Computed values

LaAu4AgGa2(11-20) (R-3m), t_film = 8.9 Å by r²SCAN+D4 (remark: doubtful) => electronic DOS in a window of about ±0.2 eV centered on the Fermi energy 0.434 states/eV per atom
TiMo2NbSe8 (Pmm2), neutral missing Se atom (v_Se) (next to 2 Mo and 1 Ti), cell size N_atoms = 24 by DFT (r2SCAN) => electronic DOS in a window of about ±0.4 eV centered on the Fermi energy 0.465 states/eV per atom
Sr2FeO3 (Immm) by PBEsol+DMFT => calculated energy gap 1.96 eV
Ag3Zn3Al2 (C2/m) by DFT (r2SCAN) => minimum atomic pair distance r_min 2.580 Å
K2FeGeTe4 (I-42m), neutral missing K atom (v_K), 32-atom supercell, referenced to the pure elements by DFT (PBEsol) => ΔEf 2.03 eV
RbO8(1 0 0) (C2/m), t_film = 7.0 Å by DFT (PBEsol) => γ_surf 0.05 J/m^2
NiTaO4 (I41md), (100) surface, 9.8 Å film by HISS => total magnetic moment per atom 0.17 μB per atom
Pt3Ga(1 0 1) (I4/mcm), t_film = 11.2 Å by PET-OMat-S (machine-learned potential) => γ_surf 1.32 J/m^2
Ga4BAs5 (I-4), neutral B interstitial, 40-atom cell, from the pure elements by AM05 (remark: doubtful: it includes the strain energy of another functional's geometry) => ΔEf 3.71 eV
InMnF3(1 0 0) (C2/m), t_film = 21.6 Å by PBEsol+DMFT (remark: not the ground state) => largest screened d-shell local moment in the paramagnetic phase 4.917 μB, instantaneous d-shell moment (maximum over sites) 4.925 μB
HfSn3S3Se5 (P3m1), substitutional Sb on the Sn site (Sb_Sn) (site 1 of 3), 1 out of 9 by r²SCAN+D3(BJ) => lattice constant a 3.753 Å, c lattice constant 24.53 Å, avg. dopant–NN distance (6 neighbors) 2.698 Å, lattice volume change on a per-atom basis 0.393 %
Rh3AlPt23 (Imm2) by hybrid DFT (HSE06) => electronic DOS in a window of about ±0.4 eV centered on the Fermi energy 1.083 states/eV per atom
MnSn2 (I4/mcm), Y substituting for Sn, 1 in 16 by r²SCAN+rVV10 (remark: doubtful) => substitution energy -1.38 eV
Cu2GeS3 (Imm2), Se substituting for Ge, 1 in 5 by DFT (PBEsol) (remark: doubtful: the average over energy may be far from the value at the Fermi level itself, and can even change the other way) => electronic DOS in a window of about ±0.4 eV centered on the Fermi energy 0.195 states/eV per atom
Cs2NbCl4I2(1 0 0) (I4/mmm), t_film = 7.7 Å by PET-OMat-S (machine-learned potential) => γ_surf 0.05 J/m^2
HfVPd3Te10 (P1), neutral Te vacancy (site 9 of 10), 30-atom cell, from the pure elements by SevenNet-l3i5 (machine-learned potential) => ΔEf 0.50 eV
Ga4Al2PSb3As2 (P1) by WC (remark: doubtful: it includes the strain energy of another functional's geometry) => formation energy -0.21 eV/atom
In5GaP3As3 (Pmm2) by DFT-LDA => calculated occupied-unoccupied gap 0.059 eV
Mo2STe3 (Pmn21), sheet, 1 layer by evGW0+BSE => binding energy Eb of the lowest-energy direct exciton 0.456 eV, lowest dipole-allowed exciton energy 1.578 eV
CsZn4PAs2 (P4/mmm) by DFT (PBEsol) => electronic DOS in a window of about ±0.4 eV centered on the Fermi energy 0.090 states/eV per atom
Fe3Co3Ni (I4mm) by DFT (r2SCAN) => total magnetic moment per atom 2.07 μB per atom
MgSn4Te5 (R-3m) by hybrid DFT (HSE06) => calculated minimum direct energy gap 0.405 eV
Rb2PdCl3I(1 1 0) (Amm2), t_film = 8.2 Å by DFT (r2SCAN) => CBM depth below vacuum 3.91 eV
SrAgP(11-20) (P63/mmc), t_film = 8.7 Å by DFT (PBEsol) => VBM depth below vacuum 3.56 eV